DFT results

stannite InMn2CuSe4, chromium incorporated on the manganese sublattice, site fraction 1/8 by PBEsol → net spin moment of the cell 1 μB, largest spin moment on one atom 4.013 μB
trigonal VNbI6 in P-31m, neutral argon interstitial, 24-atom supercell by r2SCAN+D3(BJ) (remark: doubtful) → net spin moment of the cell 5.995 μB
W6PCl17 in Imm2, neutral Cl vacancy (site 6 of 8), 24-atom cell by r2SCAN+rVV10 → net spin moment of the cell 1 μB, largest spin moment on one atom 0.666 μB
triclinic Co2B2O5 in P-1, cadmium incorporated on the cobalt sublattice (site 2 of 2), site fraction 1/8 by AK13 → net spin moment of the cell 21 μB, largest spin moment on one atom 2.760 μB
stannite-type SnZnCu2S4, ruthenium incorporated on the copper sublattice, site fraction 1/8 by BLYP → net spin moment of the cell 2.926 μB, largest spin moment on one atom 1.679 μB
delafossite CuScO2 in R-3m, tantalum incorporated on the scandium sublattice, site fraction 1/7 by WC (remark: doubtful: the moment doesn't fit the electron count, so bands are partly filled on this k-mesh) → net spin moment of the cell 0.514 μB, largest spin moment on one atom 0.361 μB
alpha-UO3 in P-3m1, neutral H interstitial, 36-atom cell by OFR2 → net spin moment of the cell 1 μB, largest spin moment on one atom 0.182 μB
CuB4O7 in Cmcm, Al substituting for B (site 2 of 2), 1 in 16 by r2SCAN+D3(BJ)-ATM → net spin moment of the cell 4 μB, largest spin moment on one atom 0.735 μB
Sn3GeSi8 in P3m1, neutral Sn vacancy (next to 3 Ge and 1 Sn), 48-atom cell by LDA (remark: doubtful) → net spin moment of the cell 0.224 μB, largest spin moment on one atom 0.032 μB
triclinic H4MnPO5F in P-1, neutral oxygen vacancy (site 2 of 5), 24-atom supercell by r²SCAN → net spin moment of the cell 10 μB, largest spin moment on one atom 4.370 μB
tetragonal Be2SSe in P-4m2, arsenic incorporated on the sulfur sublattice, site fraction 1/16 by r2SCAN+D4 → net spin moment of the cell 1 μB, largest spin moment on one atom 0.269 μB
cubic Co2Nb in Fd-3m, scandium incorporated on the niobium sublattice, site fraction 1/8 by PBEsol (remark: doubtful) → net spin moment of the cell 3.252 μB, largest spin moment on one atom 0.221 μB
tetragonal CuBi2O4 in P4/ncc, antimony incorporated on the bismuth sublattice, site fraction 1/8 by r²SCAN (remark: not the ground state) → net spin moment of the cell 4 μB, largest spin moment on one atom 0.637 μB
triclinic Mo2Ag2O7 in P-1, manganese incorporated on the silver sublattice (5-fold site), site fraction 1/8 by LDA (remark: doubtful: the moment doesn't fit the electron count, so bands are partly filled on this k-mesh) → net spin moment of the cell 4.728 μB, largest spin moment on one atom 4.575 μB
tetragonal Hg7STe6 in I-4m2, neutral mercury vacancy (site 1 of 4), 28-atom supercell by r2SCAN+rVV10 (remark: doubtful: the moment doesn't fit the electron count, so bands are partly filled on this k-mesh) → net spin moment of the cell 0.502 μB, largest spin moment on one atom 0.069 μB
wurtzite ZnO in P63mc, Cr substituting for Zn, 1 in 24 by PBEsol (remark: doubtful: the moment doesn't fit the electron count, so bands are partly filled on this k-mesh) → net spin moment of the cell 3.429 μB, largest spin moment on one atom 2.545 μB
Ni, substitutional lead dopant, site fraction 1/27 by r²SCAN (remark: doubtful) → net spin moment of the cell 16.77 μB
monoclinic CaK3HP2O8 in C2/m, neutral calcium vacancy, 60-atom supercell by r2SCAN+rVV10 → net spin moment of the cell 2 μB, largest spin moment on one atom 0.208 μB
orthorhombic CdCs2S2 in Ibam, chlorine incorporated on the sulfur sublattice, site fraction 1/12 by r²SCAN → net spin moment of the cell 1 μB, largest spin moment on one atom 0.185 μB
tetragonal RhK4O5 in I4, iron incorporated on the rhodium sublattice, site fraction 1/4 by HSE06 (remark: doubtful: two programs disagree under PBEsol) → net spin moment of the cell 13 μB
YVO4 in I41/amd, Cr substituting for Y, 1 in 8 by r2SCAN+rVV10 → net spin moment of the cell 3 μB, largest spin moment on one atom 2.583 μB
CuBC4N4 in P-43m, Mn substituting for Cu, 1 in 4 by r2SCAN+rVV10 → net spin moment of the cell 4 μB, largest spin moment on one atom 3.445 μB
monoclinic PtCs2P2 in C2/c, selenium incorporated on the phosphorus sublattice, site fraction 1/12 by r²SCAN → net spin moment of the cell 0.999 μB, largest spin moment on one atom 0.273 μB
SrCaPb in Pnma, Ga substituting for Pb, 1 in 8 by LDA (remark: doubtful: the moment doesn't fit the electron count, so bands are partly filled on this k-mesh) → net spin moment of the cell 0.561 μB, largest spin moment on one atom 0.193 μB
chalcopyrite AlCuTe2, hafnium incorporated on the aluminum sublattice, with 10% hafnium by PBEsol → net spin moment of the cell 1 μB, largest spin moment on one atom 0.464 μB
orthorhombic MnY2S4 in Cmc21, neutral sulfur vacancy (site 3 of 4), 28-atom supercell by r2SCAN+rVV10 (remark: not the ground state; doubtful: the moment doesn't fit the electron count, so bands are partly filled on this k-mesh) → net spin moment of the cell 18.11 μB, largest spin moment on one atom 4.434 μB
monoclinic CoCNO2H5Cl2 in C2/c, neutral nitrogen vacancy, 48-atom supercell by r2SCAN+rVV10 → net spin moment of the cell 11 μB, largest spin moment on one atom 2.537 μB
SrCa5S6 in C2/m, Bi substituting for S (site 1 of 2), 1 in 18 by PBEsol → net spin moment of the cell 1 μB, largest spin moment on one atom 0.373 μB
tetragonal HfMgN2 in I41/amd, gold incorporated on the magnesium sublattice, site fraction 1/8 by PBEsol+SOC (remark: doubtful) → net spin moment of the cell 0.369 μB, largest spin moment on one atom 0.129 μB, largest orbital moment on one atom, in size 0.062 μB
monoclinic ZrGe2N4 in Cc, indium incorporated on the zirconium sublattice, with 16.7% indium by r²SCAN → net spin moment of the cell 1 μB, largest spin moment on one atom 0.550 μB
trigonal RuZrI6 in P31m, neutral zirconium on the iodine site (site 2 of 2), 24-atom supercell by rVV10 → net spin moment of the cell 1 μB, largest spin moment on one atom 0.654 μB
rhombohedral HfGa2MgO6 in R3, lithium incorporated on the magnesium sublattice, site fraction 1/4 by optPBE-vdW → net spin moment of the cell 0.999 μB, largest spin moment on one atom 0.118 μB